Bi2Ga2Rb (space group I4/mmm) was studied in r²SCAN+rVV10, where its occupied Bi 6s band centre relative to EF equals -10.95 eV, its 6p-projected electron count per Bi site in the occupied bands equals 3.5 and its occupied Bi 6p band centre relative to EF equals -2.78 eV.

Within r²SCAN+rVV10, As2Cd2Pb (space group P-3m1) is found to have an occupied As 4s band centre relative to EF of -10.86 eV, a 4p-projected electron count per As site in the occupied bands of 4.3 and an occupied As 4p band centre relative to EF of -2.67 eV.

AlNb2Te4 (space group P21/c) was studied in r²SCAN+rVV10, where its occupied Te 5p band centre relative to EF equals -2.80 eV.

Within DFT-r2SCAN, S2SnZr (space group R-3m) is found to have an occupied S 3p band centre relative to EF of -4.10 eV.

Within DFT-r2SCAN, Hf2GaAs3 (space group P-4m2) is found to have an occupied As 4s band centre relative to EF of -11.05 eV, a 4p-projected electron count per As site in the occupied bands of 3.6 and an occupied As 4p band centre relative to EF of -3.16 eV.

Within r²SCAN+rVV10, AsBi2Se (space group P2/c) is found to have an occupied As 4p band centre relative to EF of -3.06 eV, a 4p-projected electron count per Se site in the occupied bands of 4.4 and an occupied Se 4p band centre relative to EF of -3.60 eV.

AsIrLa4Te2 (space group P2/m) was studied in r²SCAN+rVV10, where its occupied Te 5p band centre relative to EF equals -3.30 eV.

Bi2Ga (space group P6/mmm) was studied in r²SCAN+rVV10, where its occupied Bi 6p band centre relative to EF equals -3.00 eV.

Within DFT-r2SCAN, ZnMnAlS4 (space group Imma) is found to have an occupied S 3p band centre relative to EF of -3.64 eV.

Ag2Bi2La (space group Cmcm) was studied in r²SCAN+rVV10, where its occupied Bi 6s band centre relative to EF equals -11.01 eV, its 6p-projected electron count per Bi site in the occupied bands equals 3.4 and its occupied Bi 6p band centre relative to EF equals -2.57 eV.

La2GeAs (space group Cmcm) was studied in r²SCAN+rVV10, where its occupied Ge 4p band centre relative to EF equals -2.29 eV, its 4s-projected electron count per As site in the occupied bands equals 1.5, its occupied As 4s band centre relative to EF equals -10.18 eV, its 4p-projected electron count per As site in the occupied bands equals 3.7 and its occupied As 4p band centre relative to EF equals -2.26 eV.

Within DFT-r2SCAN, AsP3S4Y8 (space group R-3m) is found to have an occupied P 3p band centre relative to EF of -3.39 eV, a 3p-projected electron count per S site in the occupied bands of 4.7 and an occupied S 3p band centre relative to EF of -5.19 eV.

Within r²SCAN+rVV10, AsGaLa4Se2 (space group P2/m) is found to have an occupied Se 4p band centre relative to EF of -3.87 eV.

Within r²SCAN+rVV10, SnVS3 (space group Pnma) is found to have an occupied S 3p band centre relative to EF of -3.13 eV.

Sr2Pd3InAs4 (space group P-4m2) was studied in DFT-r2SCAN, where its occupied As 4s band centre relative to EF equals -11.28 eV, its 4p-projected electron count per As site in the occupied bands equals 3.8 and its occupied As 4p band centre relative to EF equals -3.60 eV.

Within r²SCAN+rVV10, As3GeLa8Se4 (space group R-3m) is found to have an occupied Ge 4p band centre relative to EF of -1.39 eV, a 4s-projected electron count per As site in the occupied bands of 1.5, an occupied As 4s band centre relative to EF of -10.51 eV, a 4p-projected electron count per As site in the occupied bands of 3.8, an occupied As 4p band centre relative to EF of -2.52 eV and a 4p-projected electron count per Se site in the occupied bands of 4.5.

Within r²SCAN+rVV10, Na6TlSb4 (space group C2/c) is found to have an occupied Sb 5p band centre relative to EF of -2.17 eV.

Within DFT-r2SCAN, B2C2Gd (space group P4/mbm) is found to have an occupied C 2p band centre relative to EF of -5.42 eV.

Bi4La2Ni (space group P-4m2) was studied in r²SCAN+rVV10, where its occupied Bi 6s band centre relative to EF equals -10.67 eV, its 6p-projected electron count per Bi site in the occupied bands equals 3.4 and its occupied Bi 6p band centre relative to EF equals -2.27 eV.

Within r²SCAN+rVV10, In6IrCl10 (space group P-1) is found to have an occupied Cl 3p band centre relative to EF of -3.17 eV.

C2SnZr3 MAX phase was studied in DFT-r2SCAN, where its occupied C 2p band centre relative to EF equals -3.28 eV.

Bi2CuS4 (space group Pnma) was studied in r²SCAN+rVV10, where its occupied S 3p band centre relative to EF equals -2.63 eV.

Within DFT-r2SCAN, LaMn4S8 (space group R-3m) is found to have an occupied S 3p band centre relative to EF of -3.50 eV.

GeLa2Ni4P3 (space group P-4m2) was studied in DFT-r2SCAN, where its occupied Ge 4s band centre relative to EF equals -8.85 eV, its 4p-projected electron count per Ge site in the occupied bands equals 2.8, its occupied Ge 4p band centre relative to EF equals -3.78 eV, its 3p-projected electron count per P site in the occupied bands equals 3.8 and its occupied P 3p band centre relative to EF equals -4.20 eV.

Within DFT-r2SCAN, La2Ni3P4 (space group P-4m2) is found to have an occupied P 3p band centre relative to EF of -4.10 eV.

Bi2Ca3In3Sn (space group P-62m) was studied in r²SCAN+rVV10, where its occupied Sn 5p band centre relative to EF equals -3.54 eV, its 6s-projected electron count per Bi site in the occupied bands equals 1.8, its occupied Bi 6s band centre relative to EF equals -11.30 eV, its 6p-projected electron count per Bi site in the occupied bands equals 4.1 and its occupied Bi 6p band centre relative to EF equals -2.87 eV.

Within r²SCAN+rVV10, Ba2BiSe4 (space group Pbam) is found to have an occupied Se 4p band centre relative to EF of -1.46 eV.

Within r²SCAN+rVV10, In7Bi5 (space group Cm) is found to have an occupied Bi 6p band centre relative to EF of -2.74 eV.

Within r²SCAN+rVV10, Cr2PaSe6 (space group C2/m) is found to have an occupied Se 4p band centre relative to EF of -2.30 eV.

Within DFT-r2SCAN, CHfScSn (space group P63mc) is found to have an occupied Sn 5p band centre relative to EF of -2.84 eV, a 2p-projected electron count per C site in the occupied bands of 3.4 and an occupied C 2p band centre relative to EF of -3.01 eV.

Ba5Bi6In2 (space group Pbam) was studied in r²SCAN+rVV10, where its occupied Bi 6s band centre relative to EF equals -10.39 eV, its 6p-projected electron count per Bi site in the occupied bands equals 4.2 and its occupied Bi 6p band centre relative to EF equals -1.72 eV.

Within r²SCAN+rVV10, K2Se3U (space group C2/m) is found to have an occupied Se 4p band centre relative to EF of -2.53 eV.